Simulation summary

Q: What does r2SCAN shifted to the HSE06 gap give for Li$_{14}$P$_2$O$_3$N$_6$ (P$\bar{3}$)?
A: The refractive index at 589 nm (across c) is 1.91 and the refractive index at 589 nm (along c) is 1.81.

Q: What does r2SCAN+rVV10 shifted to the HSE06 gap give for Rb$_2$MnHf$_2$Se$_6$ (C2/m)?
A: The refractive index at 589 nm (perpendicular to the ab plane) is 2.45, the refractive index at 589 nm (at 3° from a) is 3.00 and the refractive index at 589 nm (at 3° from b) is 3.02.

Q: What does r2SCAN shifted to the HSE06 gap give for Li3Sc2TiS6 (C2/m)?
A: The refractive index at 589 nm (nearly perpendicular to the ab plane) is 2.43, the refractive index at 589 nm (at 6° from a) is 2.71 and the refractive index at 589 nm (along b) is 2.76.

Q: What does r2SCAN shifted to the HSE06 gap give for HoAgZrS$_4$ (Imma)?
A: The refractive index at 589 nm (along a) is 2.99, the refractive index at 589 nm (along b) is 2.97 and the refractive index at 589 nm (along c) is 3.02.

Task: estimate the r2SCAN shifted to the HSE06 gap result for LiAlSeS (Cc).
Answer: refractive index at 589 nm (at 17° from c) 2.15, refractive index at 589 nm (along b) 2.17 and refractive index at 589 nm (at 54° from a) 2.19

Q: What does r2SCAN+rVV10 shifted to the HSE06 gap give for C$_{10}$H$_8$Cl$_2$MnN$_2$ (Pban)?
A: The refractive index at 589 nm (along a) is 2.01, the refractive index at 589 nm (along b) is 1.90 and the refractive index at 589 nm (along c) is 1.64.

Task: estimate the r2SCAN shifted to the HSE06 gap result for Cs$_2$CuAsO$_4$ (P2$_1$/m).
Answer: refractive index at 589 nm (along a) 1.73, refractive index at 589 nm (perpendicular to the ab plane) 1.74 and refractive index at 589 nm (along b) 1.79

Q: What does r2SCAN+rVV10 shifted to the HSE06 gap give for BaMg$_5$Sb$_4$ (P$\bar{3}$m1)?
A: The refractive index at 589 nm (across c) is 3.89 and the refractive index at 589 nm (along c) is 4.23.

Task: estimate the r2SCAN+U shifted to the HSE06 gap result for MgCrV(PO$_4$)$_2$F$_2$ (P$\bar{1}$).
Answer: refractive index at 589 nm (at 59° from a) 1.67, refractive index at 589 nm (at 31° from a) 1.73 and refractive index at 589 nm (at 15° from b) 1.81

Q: What does r2SCAN shifted to the HSE06 gap give for Sr$_2$Nb$_2$O$_7$ (strontium pyroniobate) (C2/m)?
A: The refractive index at 589 nm (at 14° from a) is 1.82, the refractive index at 589 nm (at 26° from c) is 1.85 and the refractive index at 589 nm (along b) is 1.87.
In experiments on Sr2Nb2O7 (Cmc21), the refractive index is 2.16 (at 589 nm, middle principal value).

Q: What does r2SCAN+rVV10 shifted to the HSE06 gap give for Cs3InAs2 (Ibam)?
A: The refractive index at 589 nm (along a) is 3.30, the refractive index at 589 nm (along b) is 2.91 and the refractive index at 589 nm (along c) is 3.28.

Q: What does r2SCAN+rVV10 shifted to the HSE06 gap give for Na$_3$YbBr$_6$ (C2)?
A: The refractive index at 589 nm (along b) is 1.81, the refractive index at 589 nm (nearly perpendicular to the bc plane) is 1.82 and the refractive index at 589 nm (at 8° from c) is 1.87.

Task: estimate the r2SCAN+U shifted to the HSE06 gap result for PbVO(PO$_4$) (P$\bar{1}$).
Answer: refractive index at 589 nm (nearly perpendicular to the ab plane) 1.97, refractive index at 589 nm (at 38° from b) 2.01 and refractive index at 589 nm (at 32° from a) 2.06

Q: What does r2SCAN+U shifted to the HSE06 gap give for Ca$_4$MgNi$_3$Si$_8$O$_{24}$ (C2)?
A: The refractive index at 589 nm (at 35° from c) is 1.70, the refractive index at 589 nm (along b) is 1.72 and the refractive index at 589 nm (at 51° from a) is 1.73.

Task: estimate the r2SCAN shifted to the HSE06 gap result for Ca$_3$GaN$_3$ (P6$_3$/m).
Answer: refractive index at 589 nm (across c) 2.78 and refractive index at 589 nm (along c) 2.28

Q: What does r2SCAN shifted to the HSE06 gap + SOC give for RuBi$_4$I$_2$ (I4/m)?
A: The refractive index at 589 nm (across c) is 3.62 and the refractive index at 589 nm (along c) is 4.02.

Task: estimate the r2SCAN shifted to the HSE06 gap result for SrAg$_2$O$_2$ (I4$_1$/amd).
Answer: refractive index at 589 nm (across c) 2.41 and refractive index at 589 nm (along c) 2.33

Q: What does r2SCAN+U shifted to the HSE06 gap give for Mg(VO)2(PO4)2 (P21/c)?
A: The refractive index at 589 nm (along b) is 1.79, the refractive index at 589 nm (at 15° from a) is 1.83 and the refractive index at 589 nm (at 14° from c) is 2.04.

Q: What does r2SCAN shifted to the HSE06 gap give for Sr$_7$H$_{12}$Br$_2$ (P$\bar{6}$)?
A: The refractive index at 589 nm (across c) is 1.96 and the refractive index at 589 nm (along c) is 1.94.

Task: estimate the r2SCAN shifted to the HSE06 gap result for InAs$_3$O$_9$ (Cc).
Answer: refractive index at 589 nm (along b) 1.73, refractive index at 589 nm (perpendicular to the ab plane) 1.75 and refractive index at 589 nm (along a) 1.76

Q: What does r2SCAN shifted to the HSE06 gap give for Na3MnIn3S8 (R-3m)?
A: The refractive index at 589 nm (across c) is 3.27 and the refractive index at 589 nm (along c) is 2.52.

Q: What does r2SCAN+U shifted to the HSE06 gap give for LaYMo$_2$O$_8$ (I$\bar{4}$)?
A: The refractive index at 589 nm (across c) is 2.33 and the refractive index at 589 nm (along c) is 2.22.

Q: What does r2SCAN+U shifted to the HSE06 gap give for CoF$_3$ (cobaltic fluoride) (P4/mbm)?
A: The refractive index at 589 nm (across c) is 1.68 and the refractive index at 589 nm (along c) is 1.62.
Experiment gives CoF3 (R-3c) a refractive index of 1.703 (at 589 nm, in the basal plane) and a refractive index of 1.726 (at 589 nm, along c).

Q: What does r2SCAN+rVV10 shifted to the HSE06 gap give for SmTbNBr$_3$ (C2/m)?
A: The refractive index at 589 nm (at 22° from a) is 2.12, the refractive index at 589 nm (along b) is 2.16 and the refractive index at 589 nm (at 53° from c) is 2.19.